- N_O with added H near the a-HfO2/a-InGa3Zn2O8 interface, 2.3 Å into the amorphous InGa3Zn2O8 from interface 1: TASK (remark: one site in one model; a metastable level in HSE06; the passivant doesn't stay bonded at the defect; includes a wider rearrangement of the stack; its depth differs with its charge; the same calculation in HSE06 missed its lab check) (+5/+4) charge transition level above the VBM of amorphous InGa3Zn2O8 1.36 eV, (+4/+2) charge transition level above the VBM of amorphous InGa3Zn2O8 1.19 eV
- interstitial O atom in the vicinity of the a-Al2O3/a-InGa3Zn2O8 interface, 2.2 Å into the amorphous InGa3Zn2O8 from interface 1, bonded to 1 Al + 1 In + 1 Zn at charge +2, bonded to 2 Al + 1 Ga + 1 Zn at charge -2: r2SCAN (remark: one site in one model; the glass itself may hold the carrier; includes a wider rearrangement of the stack; the defect moves or rebonds away from this site; not converged with the cell's size; its depth differs with its charge; the same calculation in HSE06 missed its lab check) (0/-2) charge transition level above the VBM of amorphous InGa3Zn2O8 0.97 eV